Relaxed structures from a DFT study of an O vacancy near the interface of amorphous Al2O3 on monolayer MoS2

They can include metastable forms and reference structures, such as a clean host or a free molecule. Learned potentials proposed many of the starting structures, and made any amorphous part.

A periodic cell (Al120H16Mo32O187S64, charge +1, net moment 1 μB), relaxed in HSE06+D3(BJ):
419
Lattice="12.6898 10.9897 0 -12.6898 10.9897 0 0 0 19.6064" pbc="T T T"
S 0.406 7.222 1.549
S -7.52 9.97 1.548
S -5.946 12.723 1.549
S -4.364 15.468 1.548
S -1.183 15.469 1.541
S 5.165 15.462 1.548
S 0.401 18.216 1.532
S 3.587 18.204 1.54
S 0.376 1.75 1.624
S -4.355 4.475 1.554
S -1.177 4.477 1.563
S 1.977 4.475 1.587
S 5.154 4.476 1.558
S -5.94 7.22 1.554
S -2.776 7.229 1.556
S 3.581 7.214 1.559
S 6.741 7.222 1.564
S -10.689 9.969 1.565
S -4.357 9.967 1.552
S -1.21 9.967 1.568
S 2.005 9.961 1.573
S 5.166 9.965 1.561
S 8.328 9.971 1.562
S 11.471 9.977 1.572
S -9.112 12.727 1.556
S -2.773 12.718 1.553
S 0.38 12.73 1.608
S 3.583 12.718 1.551
S 6.749 12.719 1.555
S 9.917 12.721 1.569
S 1.983 15.466 1.558
S -2.785 18.224 1.551
Mo -2.77 3.571 3.101
Mo 0.395 3.58 3.137
Mo 3.574 3.56 3.106
Mo -4.358 6.305 3.091
Mo -1.183 6.315 3.088
Mo 1.99 6.313 3.1
Mo 5.159 6.3 3.104
Mo -9.099 9.04 3.081
Mo 3.588 9.041 3.099
Mo -5.939 9.054 3.092
Mo -2.779 9.058 3.104
Mo 0.387 9.051 3.088
Mo 6.75 9.055 3.103
Mo 9.909 9.058 3.108
Mo -10.696 11.811 3.095
Mo -7.529 11.802 3.088
Mo -4.364 11.801 3.086
Mo -1.196 11.795 3.103
Mo 1.995 11.811 3.091
Mo 5.162 11.803 3.092
Mo 8.326 11.802 3.099
Mo 11.492 11.797 3.118
Mo 3.577 14.55 3.088
Mo -5.946 14.55 3.094
Mo -2.77 14.561 3.083
Mo 0.394 14.57 3.109
Mo 6.746 14.55 3.094
Mo -4.36 17.294 3.091
Mo -1.185 17.303 3.071
Mo 1.991 17.305 3.078
Mo 5.162 17.289 3.089
Mo 0.384 20.04 3.077
S -4.36 4.477 4.636
S -1.197 4.51 4.636
S -5.945 7.221 4.63
S -2.77 7.224 4.629
S 0.4 7.228 4.631
S 3.577 7.218 4.644
S 6.75 7.219 4.638
S -10.707 9.948 4.578
S -7.528 9.969 4.625
S -4.364 9.976 4.637
S -1.187 9.967 4.639
S 1.981 9.961 4.595
S 5.163 9.974 4.638
S 8.328 9.974 4.647
S -9.107 12.71 4.626
S -5.945 12.717 4.629
S -2.779 12.73 4.614
S 0.4 12.726 4.635
S 3.58 12.719 4.62
S 6.741 12.721 4.636
S 9.906 12.728 4.636
S -7.526 15.458 4.642
S -4.354 15.462 4.63
S -1.194 15.497 4.614
S 1.994 15.483 4.627
S 5.159 15.461 4.63
S -2.765 18.207 4.623
S 0.401 18.212 4.614
S 3.576 18.206 4.624
S -1.184 20.95 4.641
S 0.403 1.727 4.652
S 1.997 4.493 4.654
H -10.666 10.653 6.542
H 1.998 10.653 6.62
H -4.309 6.956 6.8
H -4.299 17.93 6.793
H -3.764 12.623 6.946
H 9.132 12.932 7.104
O -1.282 3.499 7.348
H -9.449 13.307 7.333
H 3.24 13.284 7.347
O -1.243 14.468 7.288
O 2.275 2.62 7.377
O -10.382 10.89 7.435
O 2.282 13.606 7.376
O 2.275 10.907 7.509
O -1.014 6.571 7.714
O -4.134 6.895 7.746
O -2.103 9.142 7.717
O -0.982 17.492 7.746
O -4.127 17.85 7.737
O -2.087 20.065 7.688
O -0.35 11.632 7.825
O -3.291 12.555 7.774
O -7.932 13.028 7.774
O 4.766 13.057 7.834
O -0.315 0.602 7.868
O 0.772 8.887 7.895
O 9.525 12.607 7.915
O 0.788 19.861 7.92
O -6.033 15.562 8.024
O 6.718 15.557 8.022
O 3.88 4.792 8.113
Al -0.664 4.879 8.133
O 1.094 5.331 8.077
Al -1.528 12.978 8.055
O 3.948 15.813 8.078
O 1.137 16.307 8.056
Al 1.365 1.29 8.222
Al -1.364 2.033 8.231
Al -2.425 7.545 8.223
Al -0.606 15.78 8.174
Al -2.406 18.471 8.212
Al -0.669 20.834 8.236
Al 0.785 7.132 8.318
O 2.752 7.576 8.338
Al -0.658 9.878 8.257
Al 1.315 12.322 8.264
Al 0.79 18.09 8.284
O 2.783 18.555 8.263
Al -10.076 9.363 8.397
O -8.071 9.904 8.379
Al -7.411 14.594 8.406
Al 5.328 14.62 8.426
Al 2.319 15.072 8.406
Al 2.24 4.06 8.465
Al 2.518 9.374 8.501
O 4.587 9.911 8.468
Al -5.519 6.078 8.644
O -7.023 7.143 8.591
O 5.644 7.141 8.61
Al -5.539 17.064 8.631
Al -7.455 11.612 8.681
Al 5.21 11.613 8.717
Al 3.985 6.418 8.777
Al 4.012 17.427 8.768
O -5.802 12.097 9.141
O 0.475 2.713 9.2
O 6.879 12.059 9.151
O 0.523 13.743 9.244
Al -7.11 8.747 9.342
Al 5.544 8.731 9.398
Al -4.052 12.431 9.413
Al 8.602 12.372 9.436
O -10.335 12.067 9.67
O 2.32 12.094 9.708
O -1.976 12.932 9.792
O -1.106 4.818 9.865
O -2.575 7.201 9.922
O -1.056 15.701 9.894
O -2.523 18.154 9.919
O -1.805 1.903 9.985
O 0.243 7.304 10.015
O 0.285 18.263 10.022
O -0.61 9.953 10.051
O 2.746 14.783 10.084
O -0.63 20.84 10.054
O 2.628 3.733 10.15
O -5.768 9.359 10.233
O -10.403 9.616 10.17
O -3.33 10.995 10.17
O 9.399 10.99 10.203
O -7.42 14.365 10.192
O 5.356 14.477 10.241
O 6.9 9.345 10.292
O 2.179 9.655 10.266
O -5.048 17.182 10.329
O -5.097 6.196 10.361
O 3.713 6.141 10.525
O -7.79 11.524 10.485
O 4.873 11.612 10.506
O 3.698 17.199 10.532
Al 1.603 2.363 10.641
Al 1.729 13.484 10.632
Al -0.926 3.278 10.707
O 8.057 13.538 10.667
O -4.628 13.58 10.651
Al -0.837 14.045 10.689
Al -1.106 17.274 10.731
Al 0.736 19.851 10.707
Al -1.15 6.391 10.769
O -8.008 8.604 10.841
Al 11.243 11.248 10.85
Al -1.584 11.254 10.791
Al -6.427 12.922 10.848
O 4.671 8.546 10.915
Al 0.598 8.825 10.92
Al 3.162 11.148 10.947
Al -9.507 11.16 10.937
Al 6.239 12.936 10.876
Al 4.009 4.429 11.099
Al -4.444 10.084 11.114
Al 8.258 10.081 11.129
Al 4.049 15.478 11.108
Al -3.741 7.132 11.347
Al -3.688 18.105 11.341
O 0.179 0.884 11.4
O -0.182 12.205 11.388
Al 3.438 7.529 11.639
Al 3.413 18.655 11.588
Al -7.033 9.97 11.713
O 0.493 3.22 11.835
Al -5.86 5.626 11.84
Al 5.665 9.915 11.783
O 0.615 14.306 11.823
Al -5.818 16.595 11.791
O -3.509 8.816 11.865
O 9.206 8.81 11.888
O -2.134 3.535 12.047
O 7.08 11.135 12.042
O -5.608 11.177 11.984
O -2.434 6.223 12.124
O 1.781 7.91 12.136
O -10.06 12.648 12.134
O 2.578 12.628 12.123
Al -3.8 14.118 12.077
Al 8.843 14.116 12.098
O -2.065 14.465 12.053
O -2.369 17.193 12.107
O 1.672 19.06 12.122
O -0.11 5.681 12.246
O 5.346 4.955 12.27
O -0.616 8.405 12.317
O -0.038 16.719 12.252
O -8.778 10.336 12.398
O 3.947 10.356 12.404
O 5.277 16.051 12.405
O -2.077 10.802 12.506
O 10.66 10.807 12.535
O 2.884 4.365 12.624
O -6.794 13.267 12.605
O 5.897 13.273 12.641
O 2.971 15.265 12.594
O 7.799 6.771 12.75
O -4.952 15.298 12.687
O 7.681 15.292 12.682
O -4.928 6.791 12.778
Al 0.765 1.537 12.912
Al 0.73 12.59 12.866
Al 1.008 4.418 13.09
Al -1.736 4.935 13.108
Al 0.478 7.146 13.124
O -6.457 9.045 13.149
Al -2.109 9.1 13.055
Al 10.525 9.121 13.144
Al 1.114 15.41 13.108
Al -1.681 15.896 13.087
O 6.225 8.987 13.219
O -3.848 12.795 13.202
O 8.839 12.784 13.218
Al 0.695 18.03 13.195
O 3.998 18.222 13.226
O 4.025 7.103 13.315
Al -5.583 12.241 13.599
Al 7.102 12.218 13.633
Al -9.48 13.699 13.601
Al 3.241 13.67 13.628
O 1.371 11.021 13.688
Al -2.352 12.04 13.691
Al 10.332 12.044 13.725
Al -6.597 14.793 13.668
Al -9.532 10.846 13.846
Al 3.112 10.792 13.824
O -11.267 11.029 13.786
Al 6.105 14.773 13.761
Al 3.663 16.543 13.868
Al 3.39 5.574 14.004
O 1.778 16.841 14.035
O -0.68 1.546 14.082
O 1.483 2.851 14.124
Al -4.558 5.719 14.127
O 1.569 5.862 14.125
Al -7.761 8.436 14.125
O -0.679 12.557 14.085
O 1.503 13.843 14.14
Al -4.565 16.668 14.099
Al 4.908 8.367 14.174
O -0.499 4.339 14.305
O -3.053 4.764 14.307
O -0.435 15.379 14.322
O -3.014 15.777 14.293
O 4.342 3.879 14.463
O -3.219 8.625 14.474
O 9.441 8.609 14.54
O 4.357 14.834 14.531
O -0.578 7.14 14.646
O 3.747 12.223 14.615
O -8.935 12.294 14.638
O -0.399 18.162 14.607
Al -5.177 9.151 14.725
Al 7.462 9.132 14.787
O -5.714 10.907 14.777
O 6.967 10.886 14.824
O -5.807 13.601 14.803
O 6.907 13.568 14.844
O -6.133 16.222 14.787
O 6.592 16.216 14.811
O -9.007 9.528 14.906
O 3.631 9.46 14.882
O -0.984 9.746 14.859
O -0.986 20.725 14.859
Al 0.256 10.952 15.043
Al -12.429 10.94 15.08
O -2.887 11.43 15.202
O 9.787 11.415 15.226
Al -0.102 2.829 15.383
O -6.634 8.253 15.448
Al -0.083 13.812 15.379
O 6.011 8.242 15.52
O 3.842 16.974 15.637
Al 0.057 5.639 15.656
O -4.202 6.532 15.74
Al 0.022 16.624 15.713
O -4.265 17.517 15.733
O 3.644 5.848 15.8
Al -2.565 7.135 15.775
Al -2.672 18.162 15.845
Al -2.796 4.353 16.043
Al -0.142 8.373 15.954
Al -2.644 9.805 16.006
Al -2.782 15.337 16.014
Al -0.115 19.35 15.951
O 1.151 9.624 16.118
Al 10.037 9.817 16.059
O 1.162 20.592 16.14
O 0.496 1.28 16.248
O -1.895 2.821 16.226
Al 4.431 4.32 16.226
O 0.529 12.269 16.228
O -1.873 13.824 16.221
O -1.677 5.672 16.386
O -4.424 9.627 16.404
Al -8.593 12.425 16.387
Al 4.11 12.369 16.356
Al 4.312 15.385 16.385
O -1.707 16.713 16.359
O 0.68 4.109 16.469
Al -9.796 9.546 16.475
Al 2.872 9.496 16.466
O 8.259 9.607 16.459
O 0.65 15.1 16.514
Al -5.615 5.477 16.592
O 0.974 7.001 16.596
Al -5.602 11.006 16.615
Al -5.657 13.726 16.563
Al 7.005 13.728 16.606
Al -5.616 16.471 16.582
O 1.016 17.931 16.618
Al 7.08 10.998 16.668
Al -2.822 12.389 16.666
Al 9.849 12.394 16.69
O 3.331 13.89 16.742
O 3.364 3.007 16.799
O -4.364 4.111 16.799
O -1.771 8.36 16.75
O -4.347 15.109 16.761
O -1.753 19.342 16.752
O -6.94 12.294 16.857
O 5.746 12.272 16.884
Al 2.749 17.612 16.897
O -6.777 15.054 17.032
O 5.875 15.06 17.039
Al 2.639 6.602 17.092
Al -7.092 8.075 17.132
O -4.514 12.425 17.12
Al 5.562 8.059 17.205
O 3.03 11.142 17.166
O -9.682 11.199 17.177
O 8.165 12.417 17.162
O 3.635 8.127 17.297
O -9.031 8.153 17.259
O -2.098 10.992 17.46
O 10.583 10.989 17.483
Al 2 14.721 17.541
Al 1.982 3.822 17.598
O -6.373 6.646 17.646
Al 1.394 11.747 17.644
O 6.308 6.623 17.666
O -6.717 9.774 17.658
O 5.965 9.758 17.718
Al -11.32 11.793 17.671
O 2.971 16.132 17.808
H -1.329 10.845 18.037
H 11.362 10.854 18.053
O 2.624 5.285 18.191
H -7.198 10.19 18.376
H 5.457 10.193 18.406
O 1.558 13.321 18.549
O 1.544 2.369 18.553
O -12.346 10.81 18.63
O 0.361 10.801 18.633
H 0.64 10.092 19.207
H 1.005 13.323 19.348
H 0.637 21.136 19.25
H 1.017 2.38 19.368

A periodic cell (Al120H16Mo32O187S64), relaxed in HSE06+D3(BJ):
419
Lattice="12.6898 10.9897 0 -12.6898 10.9897 0 0 0 19.6064" pbc="T T T"
S 0.452 18.187 1.543
S 0.424 1.724 1.634
S -4.312 4.449 1.568
S 2.025 4.448 1.596
S -1.131 4.45 1.572
S -5.898 7.194 1.571
S -2.732 7.203 1.567
S 0.452 7.195 1.558
S 3.628 7.187 1.566
S 6.789 7.196 1.571
S -10.64 9.94 1.572
S -7.477 9.943 1.564
S -4.313 9.942 1.567
S -1.165 9.942 1.579
S 2.048 9.937 1.581
S 5.212 9.941 1.569
S 8.375 9.946 1.569
S -9.066 12.699 1.567
S -5.899 12.696 1.564
S -2.726 12.692 1.568
S 0.428 12.707 1.623
S 3.625 12.696 1.566
S 6.792 12.695 1.567
S 9.962 12.695 1.577
S -7.488 15.438 1.568
S -4.315 15.441 1.56
S -1.132 15.441 1.556
S 2.028 15.435 1.584
S 5.205 15.436 1.566
S -2.736 18.198 1.559
S 3.631 18.177 1.558
S -1.17 20.938 1.579
Mo -2.724 3.544 3.11
Mo 3.621 3.533 3.116
Mo 0.442 3.554 3.147
Mo -4.312 6.278 3.105
Mo -1.137 6.288 3.097
Mo 2.037 6.287 3.108
Mo 5.205 6.274 3.111
Mo -9.056 9.014 3.099
Mo -5.894 9.029 3.107
Mo -2.733 9.031 3.116
Mo 0.433 9.024 3.098
Mo 3.634 9.015 3.106
Mo 6.796 9.03 3.11
Mo 9.956 9.032 3.116
Mo -10.651 11.783 3.103
Mo -7.484 11.776 3.102
Mo -4.317 11.775 3.101
Mo -1.149 11.769 3.116
Mo 2.04 11.784 3.104
Mo 5.206 11.777 3.105
Mo 8.372 11.776 3.108
Mo 11.538 11.771 3.124
Mo -5.898 14.525 3.106
Mo -2.723 14.536 3.098
Mo 0.441 14.543 3.131
Mo 3.62 14.523 3.111
Mo 6.79 14.524 3.109
Mo -4.312 17.268 3.1
Mo -1.138 17.278 3.082
Mo 2.036 17.276 3.095
Mo 5.205 17.263 3.107
Mo 0.432 20.014 3.086
S -4.313 4.449 4.649
S -1.151 4.483 4.644
S -5.898 7.195 4.644
S -2.723 7.197 4.64
S 0.446 7.201 4.64
S 6.796 7.194 4.644
S -10.664 9.923 4.592
S -7.483 9.944 4.642
S 2.028 9.93 4.605
S 5.209 9.946 4.646
S -9.064 12.684 4.637
S -5.899 12.692 4.643
S -2.73 12.704 4.629
S 3.624 12.688 4.637
S 6.788 12.693 4.648
S 9.955 12.7 4.644
S -4.308 15.439 4.643
S 5.205 15.435 4.649
S -1.149 15.476 4.628
S -2.719 18.183 4.633
S 0.445 18.189 4.626
S 3.62 18.18 4.642
S -1.137 20.924 4.648
S 0.447 1.699 4.66
S 2.044 4.467 4.663
S 3.624 7.192 4.651
S -4.316 9.95 4.652
S -1.14 9.939 4.65
S 8.375 9.948 4.655
S 0.446 12.695 4.651
S -7.481 15.433 4.651
S 2.038 15.459 4.651
H -10.698 10.622 6.571
H 1.964 10.676 6.617
H -4.343 6.995 6.79
H -4.377 17.963 6.771
H -3.825 12.634 6.955
H 9.124 13.032 7.121
H -9.469 13.297 7.338
H 3.213 13.298 7.34
O -1.292 14.464 7.284
O 2.252 2.606 7.374
O -1.3 3.507 7.351
O 2.254 13.62 7.375
O -10.41 10.872 7.458
O 2.24 10.926 7.507
O -1.033 6.581 7.699
O -4.159 6.909 7.732
O -2.123 9.153 7.7
O -1.028 17.487 7.718
O -4.184 17.856 7.71
O -2.122 20.068 7.667
O -0.378 11.642 7.816
O -3.343 12.55 7.775
O -7.968 13.012 7.792
O 4.734 13.051 7.792
O -0.336 0.61 7.864
O 0.751 8.895 7.877
O 9.504 12.638 7.907
O 0.746 19.854 7.89
Al -1.576 12.971 8.042
O -6.082 15.55 8.005
O 6.672 15.567 8.008
O 3.834 4.775 8.123
Al -0.685 4.893 8.126
O 1.073 5.334 8.075
O 3.9 15.812 8.078
O 1.091 16.309 8.052
Al 1.35 1.281 8.233
Al -1.38 2.038 8.23
Al -2.444 7.556 8.209
Al -0.678 9.886 8.246
Al -0.651 15.783 8.164
Al -2.449 18.47 8.179
Al -0.7 20.832 8.23
Al 0.771 7.14 8.307
O 2.721 7.578 8.333
Al 1.286 12.339 8.262
Al 0.745 18.092 8.291
O 2.736 18.549 8.287
Al -10.154 9.349 8.448
O -8.124 9.887 8.429
O 4.545 9.912 8.425
Al -7.455 14.584 8.414
Al 5.282 14.616 8.407
Al 2.267 15.076 8.428
Al 2.185 4.033 8.486
Al 2.499 9.385 8.486
Al -5.55 6.086 8.626
O -7.061 7.141 8.611
O 5.594 7.137 8.579
Al -5.592 17.058 8.603
Al -7.514 11.593 8.711
Al 5.18 11.615 8.686
Al 3.942 6.405 8.773
Al 3.971 17.423 8.778
O 6.847 12.08 9.12
O 0.487 2.732 9.195
O -5.852 12.064 9.153
O 0.507 13.771 9.231
Al -7.169 8.731 9.394
Al 5.501 8.732 9.362
Al -4.109 12.408 9.41
Al 8.566 12.387 9.415
O -10.344 12.061 9.679
O 2.294 12.121 9.707
O -1.987 12.916 9.782
O -1.114 4.834 9.858
O -2.575 7.223 9.91
O -1.106 15.7 9.882
O -2.586 18.131 9.876
O -1.79 1.917 9.986
O 0.233 7.319 10.004
O -0.634 9.962 10.038
O 0.22 18.26 10.011
O -0.667 20.858 10.03
O 2.706 14.812 10.113
O 2.608 3.726 10.168
O 6.862 9.366 10.223
O -10.495 9.612 10.215
O 2.149 9.679 10.247
O -3.366 10.992 10.174
O 9.376 11.019 10.177
O -7.444 14.363 10.202
O 5.294 14.427 10.202
O -5.07 6.196 10.325
O -5.815 9.338 10.275
O -5.122 17.171 10.303
O 3.696 6.143 10.527
O -7.832 11.514 10.517
O 4.853 11.58 10.478
O 3.68 17.198 10.536
Al 1.69 13.505 10.637
O -4.671 13.56 10.646
O 8.043 13.565 10.639
Al 1.589 2.347 10.662
Al -0.926 3.299 10.708
Al -0.869 14.055 10.673
Al -1.182 17.28 10.721
Al -1.155 6.407 10.761
Al -1.599 11.269 10.781
Al 11.241 11.26 10.84
Al 6.222 12.935 10.847
Al 0.625 19.824 10.815
O -8.061 8.582 10.902
O 4.629 8.573 10.881
Al 0.583 8.842 10.91
Al 3.133 11.165 10.933
Al -6.472 12.908 10.863
Al -9.558 11.125 10.963
Al 3.983 4.428 11.107
Al -4.479 10.083 11.127
Al 8.228 10.082 11.07
Al 4.029 15.498 11.122
Al -3.738 7.149 11.334
Al -3.764 18.083 11.286
O 0.188 0.888 11.405
O -0.17 12.214 11.367
Al 3.427 7.54 11.632
Al 3.362 18.6 11.641
Al 5.631 9.963 11.726
O 0.482 3.226 11.841
Al -5.824 5.609 11.792
O 9.164 8.789 11.783
Al -7.07 9.954 11.751
O 0.572 14.339 11.816
Al -5.863 16.59 11.783
O -3.516 8.829 11.866
O -2.137 3.561 12.034
O -5.645 11.163 12.01
O 7.064 11.167 11.971
O -2.104 14.41 12.039
O -2.503 17.098 12.045
O -2.43 6.245 12.113
O 1.77 7.924 12.121
O 2.578 12.698 12.116
Al -3.844 14.104 12.068
Al 8.853 14.104 12.077
O 1.654 18.983 12.145
O -0.111 5.691 12.237
O -10.079 12.642 12.156
O 5.309 4.958 12.284
O -0.623 8.421 12.308
O 5.336 15.992 12.296
O -0.164 16.735 12.268
O -8.8 10.333 12.438
O 3.915 10.394 12.391
O -2.084 10.824 12.495
O 10.672 10.769 12.506
O 2.87 4.369 12.635
O -6.821 13.267 12.621
O 5.9 13.279 12.606
O 2.881 15.417 12.638
O -4.969 4.31 12.682
O -4.931 6.79 12.749
O 7.741 6.781 12.723
O -4.987 15.296 12.666
Al 0.757 1.525 12.935
Al 0.701 12.629 12.864
Al -2.099 19.993 12.936
Al 1.004 4.423 13.092
Al -1.736 4.953 13.099
Al 0.473 7.159 13.114
O 6.211 9.03 13.146
Al -2.113 9.122 13.054
Al 0.999 15.49 13.101
Al -1.749 15.857 13.06
Al 0.292 18.262 13.114
O -6.487 9.022 13.183
O -3.888 12.786 13.202
O 8.859 12.762 13.184
O 4.018 7.133 13.308
O 3.951 18.168 13.315
Al -5.614 12.239 13.616
Al 7.107 12.236 13.591
Al -9.486 13.7 13.616
Al 3.178 13.726 13.61
O 1.367 11.058 13.667
Al 10.34 11.982 13.713
Al -2.375 12.058 13.684
Al -6.602 14.801 13.677
Al 6.093 14.805 13.679
Al 3.109 10.847 13.823
O -11.269 11.027 13.833
Al -9.537 10.844 13.891
Al 3.395 5.592 13.997
Al 3.352 16.623 14.014
O -0.686 1.546 14.092
O 1.475 2.858 14.134
Al -4.571 5.721 14.109
O 1.567 5.88 14.119
Al 4.922 8.418 14.131
O -0.698 12.555 14.078
O 1.462 13.877 14.124
Al -4.558 16.696 14.075
Al -7.789 8.416 14.161
O 1.529 16.899 14.158
O -0.502 4.354 14.303
O -3.041 4.805 14.309
O -0.51 15.344 14.295
O -3.05 15.736 14.281
O 9.488 8.668 14.436
O 4.34 3.889 14.47
O -3.228 8.64 14.47
O 4.343 14.87 14.462
O -0.589 7.15 14.635
O 3.7 12.295 14.626
Al -5.207 9.146 14.748
Al 7.526 9.147 14.73
O -8.939 12.301 14.665
O -0.633 18.167 14.709
O -0.987 9.754 14.837
O -5.748 10.905 14.794
O 6.974 10.903 14.765
O -5.822 13.605 14.814
O 6.899 13.604 14.795
O -6.117 16.237 14.784
O 6.565 16.234 14.801
O 3.654 9.518 14.87
O -9.015 9.521 14.95
Al 0.245 10.973 15.017
O -0.948 20.779 15.048
Al -12.397 10.963 15.159
O -2.904 11.429 15.193
O 9.782 11.426 15.228
Al -0.099 2.842 15.386
Al -0.098 13.834 15.375
O -6.663 8.239 15.483
O 6.042 8.262 15.456
Al 0.062 5.657 15.649
Al 0.069 16.646 15.65
O -4.215 6.561 15.717
Al -2.561 7.14 15.746
O -4.182 17.544 15.669
Al -2.519 18.123 15.726
O 3.648 5.866 15.792
O 3.647 16.858 15.8
Al -0.143 8.392 15.937
Al -2.769 4.357 16.03
Al -2.659 9.806 15.995
Al 10.053 9.8 16.024
Al -2.768 15.339 16.014
O 1.157 9.642 16.085
Al -0.148 19.391 16.051
O -1.88 2.829 16.233
Al 4.446 4.346 16.227
O 0.514 12.278 16.213
O -1.877 13.811 16.223
Al 4.439 15.324 16.217
O 0.532 1.327 16.279
O 1.18 20.633 16.275
O -1.673 5.689 16.386
Al 2.878 9.534 16.446
O -4.44 9.632 16.41
O 8.258 9.624 16.404
Al -8.586 12.448 16.413
Al 4.084 12.43 16.366
O -1.669 16.653 16.383
O 0.685 4.133 16.466
Al -9.776 9.546 16.534
O 0.685 15.112 16.463
Al -5.583 5.503 16.583
O 0.976 7.025 16.581
Al -5.611 11.021 16.628
Al 7.082 11.012 16.604
Al 7.031 13.741 16.557
Al -5.649 13.752 16.573
Al -5.569 16.505 16.557
O 0.972 18.003 16.627
O -1.774 8.367 16.731
Al -2.824 12.387 16.66
Al 9.853 12.396 16.681
O 3.378 3.036 16.812
O -4.342 4.129 16.769
O 5.738 12.3 16.83
O 3.37 14.007 16.789
O -4.338 15.124 16.763
O -1.811 19.326 16.799
O -6.934 12.315 16.884
O -6.762 15.089 17.033
O 5.918 15.072 17.03
Al 2.644 6.631 17.076
Al 5.59 8.089 17.142
O -4.513 12.435 17.122
O 8.158 12.433 17.126
Al 2.646 17.61 17.102
Al -7.101 8.072 17.175
O -9.649 11.215 17.22
O 3.015 11.189 17.158
O -9.03 8.139 17.319
O 3.647 8.158 17.262
O -2.107 10.984 17.452
O 10.555 11.01 17.512
Al 1.987 3.847 17.597
O 6.345 6.665 17.624
Al 1.371 11.78 17.635
Al 1.987 14.816 17.588
O -6.351 6.647 17.66
O -6.726 9.782 17.677
O 5.967 9.789 17.662
Al -11.299 11.801 17.699
H -1.337 10.833 18.025
H 11.338 10.905 18.075
O 2.618 5.321 18.186
O 2.631 16.279 18.187
H 5.443 10.229 18.334
H -7.209 10.205 18.39
O 1.548 13.348 18.527
O 1.561 2.396 18.563
O 0.366 10.8 18.62
O -12.317 10.89 18.743
H 0.571 20.994 19.037
H 0.675 10.14 19.236
H 1.032 13.348 19.348
H 1.049 2.406 19.387
